First-principles data

1. freestanding (110)-oriented rutile TiO₂ (P42/mnm) film 6 cation layers thick, p(2×1), clean surfaces, 2 Al on Ti sites plus 1 O vacancy per 38 Å², dopants one cation layer below the surface: r2SCAN+rVV10 (remark: not checked against measurements) mean effective co-ordination number of aluminum 4.85, mean Al bond distance 1.845 Å, average Bader charge on the aluminum atoms 2.50 e, nearest-neighbor Al–Al distance 3.15 Å, smallest separation between aluminum and a vacant oxygen site 2.20 Å, mean change in the vectors of bonds distant from the dopant sites 0.02 Å
2. vanadium in place of an ruthenium atom in amorphous Ru₅₀Zr₅₀, sample mean, one value per site: r2SCAN meta-GGA (remark: not checked against measurements; a learned potential made the glass; some hops differ from the host atom's; sites were chosen for an easy hop of the host's atom) impurity–vacancy binding energy with a neighboring V_Ru (positive values mean attraction) -0.24 eV
3. CH3 adsorbed on Al-terminated RuAl(100) precovered with 1.9 chd per nm², 1.61 nm² cell, chd: 1,3-cyclohexadiene: optB88-vdW//rev-vdW-DF2 (remark: the same calculation in rev-vdW-DF2 missed its lab check on clean surfaces; the clean surface's cell may differ in width) coverage-induced change in adsorption energy from the clean surface (positive if weaker) -0.04 eV
4. amorphous multicomponent oxide with In, Ga and Zn cations in a mole ratio of 2:3:1, Ga atom (bonded to 4 O; to 5 O without the defect; 2.40 Å from the defect) at an O vacancy (charge +2; the missing O was bonded to 1 In and 2 Ga; nearest metals Ga at 2.4 Å, In at 2.5 Å, Ga at 3.4 Å, In at 3.4 Å and Ga at 3.4 Å): HSE06 on r2SCAN geometries (remark: such values missed their lab check; a learned potential made the glass; includes a lasting rearrangement of the glass) quadrupole interaction constant C_Q of the ⁷¹Ga nucleus 21.4 MHz
5. rhombohedral LaAlO3 (R-3c), vacancy of Al, net spin 2 μB at charge +1 and 1 μB at charge 0, in a metastable form at charge 0: DD-r2SCAN (remark: the same atoms are lower as another defect; such values missed their lab check) vertical emission energy for radiative capture of an electron by the defect in charge state +1 3.45 eV, vertical photoionization energy for electron emission from charge state 0 6.17 eV, vertical emission energy for radiative capture of a hole by the defect in charge state 0 0.08 eV, vertical hole photoionization energy of the defect in charge state +1 2.80 eV
6. cubic AlSb (No. 216), O_Sb at the Al core of the 30° Shockley partial dislocation, Burgers vector 1/6⟨112⟩, line along ⟨110⟩, glide plane (111), core structure: glide set, with its core atoms paired along the line, one defect per 17.5 Å of line: r2SCAN meta-GGA (remark: not checked against measurements) Fermi level above the bulk VBM at which the defect in the bulk changes between charge states +1 and -1 0.53 eV
7. β-phase Si₃N₄ (101̄0) surface functionalized with NH₂ at 4.5 groups/nm² and NH at 4.5 groups/nm², etch step (*N)2Si(OH)2 + H2O(g) + H2O(g) → (*N)Si(OH)3 + *NH + H2O(g) (H2O breaking the Si-N back bond, with a second H2O as the proton's relay; once the site has reacted with 1 H2O), 1.32 nm² surface cell: HSE06-D3(BJ)//r2SCAN+rVV10 with a ωB97M-V cluster correction (remark: not checked against measurements) total adsorption energy of the two co-adsorbed reactants (negative for exothermic adsorption) -1.35 eV, ΔE (separated reactants → separated products) -0.26 eV, reaction energy before product desorption (relative to isolated reactants) -0.72 eV
8. cubic Y₂O₃, zinc substituting for yttrium (Zn(Y)), charge 0, spin 1/2, on the Y site with 6 O at a mean 2.28 Å, about C1 symmetry, nucleus: Zn with 4 O at 2.00 to 2.21 Å, part of the defect, 2.86 Å from the atom with the most spin: PBEsol on HSE06 geometries (remark: a lower, rearranged state exists) spin density integrated over the atom's Voronoi cell 0.004 electrons
9. amorphous oxide of Ga and Zn in the atomic ratio 1:5, O atom (bonded to 4 Zn; 2.24 Å from the defect) at an O vacancy holding two H (charge +2; as one H on metal and a hydroxyl; the missing O was bonded to 1 Ga and 3 Zn; nearest metals Ga at 1.7 Å, Zn at 2.1 Å, Zn at 2.1 Å, Zn at 2.3 Å and Zn at 3.4 Å): r2SCAN meta-GGA (remark: not checked against measurements; a learned potential made the glass; without the cell's charged background, about 0.2 eV higher per unit of positive charge; with the core hole its sign may differ) O 1s XPS binding energy shift (initial-state approximation) referenced to the mean of all O sites in the defect-free film 0.41 eV, defect-induced initial-state shift in the O 1s binding energy of the same atom 0.77 eV
10. amorphous In-Ga-Zn oxide (In:Ga:Zn = 2:1:3), Zn atom (bonded to 4 O; to 5 O without the defect; 2.31 Å from the defect) at an O vacancy (charge 0; the missing O was bonded to 2 In and 1 Zn; nearest metals In at 2.0 Å, Zn at 2.3 Å, In at 2.6 Å, Zn at 2.6 Å and In at 3.0 Å): r2SCAN meta-GGA (remark: not checked against measurements; a learned potential made the glass; it may ionize in a larger cell; with the core hole its sign may differ) Zn 1s XPS binding energy shift (initial-state approximation) referenced to the mean of all Zn sites in the defect-free film 0.89 eV, defect-induced initial-state shift in the Zn 1s binding energy of the same atom 0.48 eV
11. cubic diamond (C), niobium on a lattice site (Nb(C)), charge -1, spin 1, about Td symmetry, nucleus: C with 4 C at 1.54 Å, 4.36 Å from the atom with the most spin, mean of 12 alike: r2SCAN on HSE06 geometries spin density integrated over the atom's Voronoi cell 0.003 electrons
12. H interstitial in amorphous In-W-O (In:W = 5:1), N = 165 atoms, sample 4, EF − E_CBM = 0, with respect to ½H₂: HSE06 hybrid DFT (remark: a learned potential made the glass; the activation energy is too high, to judge by measurements on In-Ga-Zn oxides) sum of the lowest formation energy and the long-range migration barrier, charge +1 0.34 eV
13. adsorbed N atom on ScSi(010) with Sc termination, axes c < a < b, the most weakly bound atom of an adsorbed layer of 10.3 N atoms/nm² (6 per cell), with the others left on the surface, most stable site: rev-vdW-DF2 vibrational wavenumber of N in the frozen host (lowest of its three modes) 337 cm⁻¹, wavenumber ν̃ of the second highest of three localised nitrogen vibrations in a static lattice 488 cm⁻¹, ν_max(N) (highest of 3 modes, fixed host) 643 cm⁻¹
14. O-covered 4H-SiC(112̄0) (bare starting surface, 22.4 O nm⁻²), removal of one surface atom as SiO(g), 1.07 nm² surface cell: HSE06//r2SCAN+rVV10 (remark: not checked against measurements; a lower structure may exist; a rebuilt layer, which a real surface needn't reach; an upper bound) energy required for removal at the least strongly held site found, any ligands being taken from the surface 6.63 eV
15. TaN (P-62m), Rh migration by the vacancy mechanism, on Ta's site, paired with a vacancy of Ta: optB86b-vdW on r2SCAN geometries (remark: the same calculation in r2SCAN missed its lab check; may not be converged with the cell's size) extrinsic diffusion activation energy (fixed vacancy concentration) 3.55 eV
16. amorphous oxide of In and Ga in the atomic ratio 1:2, O atom (bonded to 1 In and 2 Ga; 2.75 Å from the defect) at interstitial H (charge -1; as a hydroxyl; nearest metals Ga at 2.4 Å, In at 2.6 Å, Ga at 2.7 Å, Ga at 2.8 Å and Ga at 3.1 Å): HSE06 on r2SCAN geometries (remark: such values missed their lab check; a learned potential made the glass; metals trap two of the electrons, and in HSE06 such forms are almost never as stable as charge +1; includes a lasting rearrangement of the glass) electric quadrupole coupling constant C_Q of the O-17 nucleus 5.36 MHz
17. solid Ru(C5H4Me)2, molecular solid, P21/c, 4 f.u. per primitive cell, assumed isostructural with the iron analogue: r2SCAN+rVV10//rev-vdW-DF2 (remark: the same calculation in rev-vdW-DF2 missed its lab check on differences between like compounds; melting and decomposition are ignored) log10 vapour pressure (Pa) at 25 °C -1.0
18. amorphous InGaZnO4, Ga atom (bonded to 4 O; 3.91 Å from the defect) at an O vacancy holding one H (charge -1; as H on metal; the missing O was bonded to 2 In and 2 Zn; nearest metals Zn at 1.8 Å, Zn at 2.0 Å, In at 2.1 Å, In at 2.6 Å and Zn at 3.8 Å): r2SCAN meta-GGA (remark: not checked against measurements; a learned potential made the glass; it may ionize in a larger cell; metals trap two of the electrons, and in HSE06 such forms are almost never as stable as charge +1; without the cell's charged background, about 0.2 eV higher per unit of positive charge; with the core hole its sign may differ) Ga 1s XPS binding energy shift (initial-state approximation) referenced to the mean of all Ga sites in the defect-free film -0.06 eV, defect-induced initial-state shift in the Ga 1s binding energy of the same atom 0.09 eV
19. Al(CH3CH(CH2)CH3)Cp adsorbed on Al/Cu-terminated θ-CuAl2(101): r2SCAN+rVV10//rev-vdW-DF2 (remark: the same calculation in rev-vdW-DF2 missed its lab check) ΔEf (vs. Al(s), CH₄(g), H₂(g)) 8.15 eV
20. isolated B adatom on Cu(110): r2SCAN+rVV10 (remark: the adatom is metastable, as it's lower once it enters or rearranges the surface) minimum adatom–Cu distance in the ground-state adsorption geometry 1.98 Å, perpendicular height over the clean surface's highest atom, in the most favorable site 0.59 Å, Bader charge in the ground-state adsorption site -0.28 e, unsigned Hirshfeld spin moment of the adatom in its ground-state adsorption site 0.00 μB
21. Nb(110) + 4.3 N/nm² (adsorbed on the bare surface), 0.92 nm² surface cell: r2SCAN+rVV10 broken backbonds per supercell 0
22. wz-CdSe (P6_3mc) with 2.78% Al substitution on the Cd sublattice, 4.9×10²⁰ cm⁻³, periodic dopant array, charge state q = 0, cell fixed to the undoped r2SCAN+rVV10 lattice, no SOC: HSE06 on r2SCAN geometries (remark: this method missed its lab check) Fermi level position above the VBM 2.599 eV, increase in the optical absorption threshold energy 1.199 eV, optical effective mass of electrons m*_opt 0.314 m_e, ħω_p 1.47 eV
23. amorphous oxide of In and Zn in the atomic ratio 5:1, O atom (bonded to 3 In and 1 Zn; 3.00 Å from the defect) (the lower in coupling of 2 such) at an O vacancy (charge +2; the missing O was bonded to 1 In and 2 Zn; nearest metals In at 2.2 Å, Zn at 2.3 Å, Zn at 2.5 Å, In at 3.2 Å and In at 3.7 Å): LAK on r2SCAN geometries (remark: such values missed their lab check; a learned potential made the glass) electric quadrupole coupling constant C_Q of the O-17 nucleus 1.81 MHz
24. H₃PO₄-aided Si-O hydrolysis step in aqueous etching of Ga silicate (cluster model SiF₃-OGa(OH)₂(H₂O)), associative attack at 1 molar etchant, with 3 more water molecules included explicitly: ωB97M-V/C-PCM//B3LYP-D4 (remark: this method missed its lab check; the vibrations don't confirm a saddle; includes the metal's uptake of water; the metal may hold too few waters; forms with a further bridge, which can be much lower, were left out) relative Gibbs energy of TS3 (Si-O scission and H transfer, 25 °C, separated reactants = 0) 11.8 kJ mol⁻¹
25. H-terminated Si(110) except at the reaction site, reaction SiHCl3(g) → SiCl3* + H* (dissociative adsorption) at two top atoms that face each other across a trough (bare Si and bare Si), 1.25 nm² surface cell: transition-state theory on rev-vdW-DF2//r2SCAN+rVV10 (remark: r2SCAN+rVV10 missed its lab check on barriers) log k (base 10, s⁻¹) referenced to the adsorbed state, T = 800 °C 12.4
26. excess fluorine atom in a-TaN, single cell, lowest-energy site, Ta neighbors at 2.23, 2.31 and 2.33 Å, no ZPE: RPBE on rescaled r2SCAN geometries (remark: not checked against measurements; a most stable site has a host atom moved to another place, and a lower one may have been missed; a learned potential made the glass) solution energy per atom at the energetically most favourable site, relative to F₂(g) -3.35 eV
27. gaseous IrCp(NCMe), name: (acetonitrile)(cyclopentadienyl)iridium: binary-encounter-Bethe (BEB) theory on G0W0 levels//ωB97X-D3(BJ) (remark: not checked against measurements) 50 eV total electron ionisation (EI) cross-section 25.4 Å², 70 eV total electron ionisation (EI) cross-section 26.6 Å², 100 eV total electron ionisation (EI) cross-section 25.7 Å², 200 eV total electron ionisation (EI) cross-section 20.4 Å², 500 eV total electron ionisation (EI) cross-section 11.9 Å², 1000 eV total electron ionisation (EI) cross-section 7.24 Å²
28. C on Si's site with added H near the interface of pseudomorphic Si0.75Ge0.25 on Si(001), located in Si, interface 1 at a distance of 3.4 Å: r2SCAN meta-GGA (remark: one site in one model; one charge is only metastable; the same calculation in HSE06 missed its lab check) energy of the +1/0 transition level relative to the valence-band edge of Si₀.₇₅Ge₀.₂₅ -0.25 eV, energy of the 0/-1 transition level relative to the valence-band edge of Si₀.₇₅Ge₀.₂₅ 0.53 eV
29. tetragonal NbAs (No. 109), unsupported (001) film with a thickness of 2.95 nm, made, 20 atomic planes, different top and bottom terminations (top: Nb), 300 K, current flow in the better-conducting in-plane ⟨100⟩ direction: r2SCAN meta-GGA (remark: not checked against measurements; magnetic here, unlike the bulk, perhaps spuriously) ballistic conductance normalised to width 6.42 G₀/nm, ballistic conductance normalised to cross-sectional area 0.169 ×10¹⁵ S/m², area-normalized ballistic conductance relative to bulk 3.35, conductivity ratio σ/σ_bulk assuming equal, constant relaxation times 2.65, percentage of ballistic conductance carried by majority-spin electrons 50 %
30. the gas-phase dissociative electron attachment e⁻ + LaH(OiPr)2 → La(OiPr)2 + H⁻: PBE0-D3(BJ)//ωB97X-D3(BJ) (remark: not checked against measurements) minimum energy thermochemically required for the reaction at 0 K 2.05 eV
31. the gas-phase dissociative electron attachment e⁻ + SePh2 → SePh⁻ + Ph: PBE0-D3(BJ)//ωB97X-D3(BJ) (remark: not checked against measurements) minimum energy thermochemically required for the reaction at 0 K 0.84 eV
32. O_i near the a-HfO₂/a-Al₂O₃ interface, 0.1 Å into the amorphous Al2O3 from interface 2, bonded to 1 Al + 2 Hf + 1 O at charge 0, bonded to 1 Al + 2 Hf at charge -2, Fermi level at the VBM of amorphous HfO2, against O2 molecules: HISS (remark: one site in one model; not checked against measurements) ΔHf (q = -2) 5.20 eV